First-principles data

| Formula | Symmetry | Case | Functional | Remark | Result | experiment |
|---|---|---|---|---|---|---|
| Cd1 Mg4 O6 Zn1 | #10 | - | r2SCAN meta-GGA | doubtful: it includes the strain energy of another functional's geometry | formation energy from the elements -2.45 eV atom⁻¹ | - |
| Ba1 K2 S2 | #164 | [112̄0] axis strained by +1%, remaining dimensions unchanged | DFT (PBEsol) | - | calculated minimum vertical band gap 2.764 eV | - |
| rock-salt SrO | Fm-3m | - | PBE0@PBE | - | calculated Eg 5.76 eV | band gap 5.7 eV |
| BaCu2S2 | I4/mmm | - | GW (G₀W₀@PBE) | - | calculated minimum vertical band gap 0.804 eV | BaCu2S2 (α, Pnma): band gap 2.3 eV |
| Ni4 Sb2 Sc1 | #136 | - | DFT (PBE) | - | V/N 15.5 Å³/atom | - |
| AuInSn | Amm2 | +2% uniaxial strain along [001] | PET-OMAD-S (machine-learned potential) | - | V/N 24.1 Å³/atom | - |
| Cu2 Ir2 Mo1 W3 | #6 | (010) biaxial strain, ε = -3% | r2SCAN meta-GGA | - | d_max from Cu to its first coordination shell 2.761 Å; out-of-plane strain normal to (010) 1.991 % | - |
| Ta2MoGa | Fm-3m | - | r2SCAN+SOC | - | formation energy from the elements -0.05 eV atom⁻¹ | - |
| Bi1 S6 Sb3 | #160 | - | r2SCAN+rVV10 | doubtful: it includes the strain energy of another functional's geometry | formation energy from the elements -0.34 eV atom⁻¹ | - |
| As2 Ba2 Ca1 | #36 | (001) biaxial strain, ε = +3.6% | PET-MAD-S 1.6 (machine-learned potential) | - | V/N 37.3 Å³/atom | - |
| Al1 C2 In1 Ti6 | #123 | - | DFT (PBEsol) | - | a-axis lattice constant 4.170 Å; c lattice constant 8.332 Å; volumetric mass density 5.193 g/cm^3; average nearest-neighbor distance 2.250 Å; shortest center-to-vertex distance in the C coordination polyhedron 2.076 Å; d_max from C to its first coordination shell 2.090 Å | - |
| Hf1 O8 Si2 Zr1 | #38 | P = 1.5 GPa | rev-vdW-DF2 | - | conduction-band effective mass 0.38 m_0 | - |
| 1T-tin(IV) selenide | #164 | [11̄00] axis strained uniaxially by -2.25% | PBE+D3(BJ) | - | elastic strain energy 3.732 meV/atom; uniaxial stress (+ tensile, − compressive) -2.077 GPa | - |
| SrSnCrNbO6 | F-43m | - | DFT (PBE) | not the ground state | calculated Eg 0.73 eV | - |
| PdNiAl4 | P4/mmm | - | DFT-LDA | - | density of states N(E) averaged over approximately EF ± 0.2 eV 0.456 states/eV per atom | - |
| Co2 Fe1 Ni1 | #25 | - | EAM (force field) | without LO-TO splitting | highest Γ-point phonon frequency 308 cm⁻¹ | - |